Q: What does PBEsol give for Ta2AlCo5 (C222, #21) (-1.2% uniaxial deformation along [100])?
A: The magnetization M is 0.21 μB/atom.

Q: What does PET-OMat-S (machine-learned potential) give for zincblende BeS (F-43m, #216) (+2% uniaxial deformation along [001])?
A: The strain-induced change in total energy is 2.247 meV atom⁻¹ and the uniaxial tensile stress (negative in compression) is 2.504 GPa.

Task: estimate the PBEsol result for ScHfZr3 (Cm, #8) (+1.6% equibiaxial strain in (001)).
Answer: average DOS within approximately ±0.2 eV of the Fermi level 1.466 states/eV per atom, strain-induced change in total energy 4.880 meV atom⁻¹ and mean in-plane stress (negative in compression) 2.053 GPa

Task: estimate the mBEEF result for LiGaSeS (I212121).
Answer: effective mass of electrons 0.38 m_e

Q: What does PBEsol give for GeAl2ZrO6 (P-3m1)?
A: The volume is 11.2 A^3/atom.

Task: estimate the r2SCAN result for chalcopyrite MgSiN2 (I-42d) (at 10 GPa).
Answer: volumetric change -4.742 %

Task: estimate the HSE06 result for MnCo5Pt2 (I4/mmm, #139).
Answer: magnetization M 1.86 μB/atom

Task: estimate the r2SCAN result for PdCuSb2 (P-3m1, #164) (lattice parameters set to PdAuSb2 values).
Answer: e-ph resistivity at 300 K (I ∥ ab) 18.33 uOhm cm, phonon contribution to the c-axis resistivity at 300 K 31.29 uOhm cm, total EPC strength λ 0.636 and conduction-electron mean free path at 300 K 6.276 nm

Q: What does r²SCAN+D3(BJ)-ATM give for TaCu (P-6m2, #187)?
A: The formation enthalpy is 0.29 eV/atom.

Q: What does rVV10 give for Sn4N4At3Br (Fmm2) (remark: without LO-TO splitting)?
A: The highest optical phonon frequency at Γ is 670 1/cm.

Task: estimate the PET-OMat-S (machine-learned potential) result for AlBP2 (R3m).
Answer: lowest optical-branch frequency at the BZ center (negative for an imaginary mode) 142.6 1/cm, directionally averaged lattice thermal conductivity κ_L at 300 K 61.96 W/(m·K), κ_ph(300 K) perpendicular to the c axis 59.22 W/(m·K), κ_L along the c axis at 300 K 67.44 W/(m·K) and average lattice thermal conductivity of the isotopically pure crystal at 300 K 62.70 W/(m·K)

Task: estimate the r2SCAN result for antiperovskite Mn4N (+1% uniaxial deformation along [001]).
Answer: magnetization M 2.81 μB/atom
As measured, unstrained Mn4N (Pm-3m) has a saturation moment per atom of 0.2 μB.

Task: estimate the r²SCAN+D3(BJ)-ATM result for YAgSSe (Cmm2, #35).
Answer: formation enthalpy -1.54 eV/atom

Task: estimate the HSE12 result for BeHg3TeS3 (R3m).
Answer: volume 24.5 A^3/atom

Task: estimate the r2SCAN result for AgZnAsO4 (I-4, #82) (-0.75% equibiaxial strain in (001)).
Answer: volume 14.6 A^3/atom

Task: estimate the PBEsol result for NbRuMo4 (Cmm2, #35).
Answer: lowest optical-branch frequency at the BZ center (negative for an imaginary mode) -99.59 1/cm

Task: estimate the r2SCAN result for Ba3In4O9 (R3, #146).
Answer: calculated density 6.829 g/cm3, avg. NN distance r_NN 2.255 Å, lattice constant a 5.914 Å, unit-cell edge length c 24.45 Å and mean bond length between the In site and its 6 nearest neighbours 2.191 Å

Task: estimate the PBEsol result for YBS3 (C2/m, #12) (+2.25% equibiaxial strain in (001)).
Answer: lowest optical-branch frequency at the BZ center (negative for an imaginary mode) 107.2 1/cm

Task: estimate the PBEsol result for AgBS2 (I-42d, #122) (-1% equibiaxial strain in (001)).
Answer: volume 15.6 A^3/atom

Q: What does PBEsol+D4+SOC give for Al4PAsSb2 (Pmm2, #25) (remark: without LO-TO splitting)?
A: The highest optical phonon frequency at Γ is 397 1/cm.

Q: What does PBEsol give for OsRuP4 (P2/m, #10) (lattice parameters set to OsRuAs4 values) (remark: without LO-TO splitting)?
A: The highest optical phonon frequency at Γ is 425 1/cm.

Task: estimate the r2SCAN result for AgPN2 (I-42d).
Answer: volume 11.0 A^3/atom

Task: estimate the r2SCAN result for WN2 (Fd-3m).
Answer: lattice constant a 8.504 Å, calculated density 4.577 g/cm3 and avg. NN distance r_NN 1.841 Å
In the lab, WN2 (hexagonal) shows a density of 7700 kg/m³.

Task: estimate the PBEsol result for In4Al3P7 (R3m).
Answer: volume 23.2 A^3/atom